Computed values

orthorhombic nickel metavanadate (NiV2O6) in No. 38, (010) surface, 5.3 Å film
functional: PBEsol+DMFT
long-time d-shell moment in the paramagnet (maximum over sites): 1.876 μB
largest instantaneous d-electron local moment: 1.919 μB

TiPt8 in I4/mmm, Au substituting for Pt (next to 11 Pt and 1 Ti), 6.25% Au
functional: PBEsol+DMFT
long-time d-shell moment in the paramagnet (maximum over sites): 0.054 μB
largest instantaneous d-electron local moment: 1.542 μB

MgTi2O4 spinel in No. 227
functional: PBEsol+DMFT
long-time d-shell moment in the paramagnet (maximum over sites): 0.405 μB
largest instantaneous d-electron local moment: 1.347 μB

FePd2O6, Pt_Pd in a sheet, 1 in 8
functional: PBEsol+DMFT
long-time d-shell moment in the paramagnet (maximum over sites): 4.123 μB
largest instantaneous d-electron local moment: 4.215 μB

hexagonal Ti2CuAl3 in No. 194
functional: PBEsol+DMFT
long-time d-shell moment in the paramagnet (maximum over sites): 0.372 μB
largest instantaneous d-electron local moment: 1.683 μB
ratio of the quasiparticle effective mass to the band mass: 1.302

tetragonal Hf3Zr2VN6 in No. 99, neutral Vac_N (site 4 of 6), 48-atom cell
functional: PBEsol+DMFT
remark: not the ground state
long-time d-shell moment in the paramagnet (maximum over sites): 2.376 μB
largest instantaneous d-electron local moment: 2.716 μB

shcherbinaite (vanadium pentoxide), Ge_O (1-fold site), 1 in 20
functional: PBEsol+DMFT
long-time d-shell moment in the paramagnet (maximum over sites): 0.736 μB
largest instantaneous d-electron local moment: 1.622 μB

Ba2CaFeO6 in Fm-3m, neutral O vacancy, 30-atom cell
functional: PBEsol+DMFT
long-time d-shell moment in the paramagnet (maximum over sites): 2.820 μB
largest instantaneous d-electron local moment: 3.098 μB